TiAl3 (space group I4/mmm), Ag on Ti's site, rich limits set by the pure elements or spontaneous vacancies, ignoring other compounds; optB86b-vdW on r²SCAN geometries (remark: not checked against measurements); solution energy (Ti-rich, Ag from bulk Ag): 2.00 eV; solution energy (Al-rich, Ag from bulk Ag): 0.39 eV
hexagonal NbN (space group P-6m2), Mo-on-Nb substitution (Mo(Nb)), chemical-potential range limited by precipitation of the pure elements or by vacancies forming spontaneously, without other compounds as competing phases; PBEsol on r²SCAN geometries (remark: not checked against measurements); solution energy (Nb-rich, Mo from bulk Mo): 1.24 eV; solution energy (N-rich, Mo from bulk Mo): -1.43 eV
an extra Cu atom in amorphous SrTiO3, charge +1, Fermi level at mid-gap, mean over cells' lowest sites; HSE06 on r²SCAN geometries (remark: not checked against measurements; a learned potential made the glass); solution energy (against a free Cu atom): -2.89 eV
non-crystalline HfSiO4, one Ar atom, lowest-energy site in one cell, centered 2.76 Å from the nearest atom of the pristine glass, shortest contact Ar–O 2.81 Å; PBE0-D3(BJ) on r²SCAN+rVV10 geometries (remark: not checked against measurements; a learned potential made the glass); solution energy (from the free gas, negative if bound): 0.05 eV
Ti2AlC (space group P63/mmc), Co on Al's site; RPBE on r²SCAN geometries (remark: not checked against measurements); solution energy (against bulk Co and bulk Al): 1.83 eV
amorphous Al2SiO5, one Ar atom, at one cell's lowest site, centred 2.45 Å from the nearest atom of the undisturbed glass, closest contact Ar to O 2.71 Å; r²SCAN+rVV10 (remark: not checked against measurements; a learned potential made the glass); solution energy (from the free gas, negative if bound): 0.74 eV; zero-point correction to the solution energy: 0.03 eV
hexagonal VN (space group P-6m2), Ru-on-N substitution (Ru(N)); PBEsol on r²SCAN geometries (remark: not checked against measurements); solution energy (against bulk Ru and N2): 10.00 eV
hexagonal HfB2 (space group P6/mmm), Ru-on-Hf substitution (Ru(Hf)), chemical-potential range limited by precipitation of the pure elements or by vacancies forming spontaneously, without other compounds as competing phases; DFT-r2SCAN (remark: not checked against measurements; may not be converged with the cell's size); solution energy (Hf-rich, Ru from bulk Ru): 4.65 eV; solution energy (B-rich, Ru from bulk Ru): 1.44 eV